Calculated properties

formula & symmetry & functional & result \\
\hline
Sr$_2$BiNbO$_6$ & C2/m & MACE-MPA-0 (machine-learned potential) & bulk modulus 123 GPa \\
Ca$_2$MgNi$_4$Al$_3$ & P-4m2 & r²SCAN & density of states within about 0.2 eV of the Fermi level 0.550 states/eV per atom \\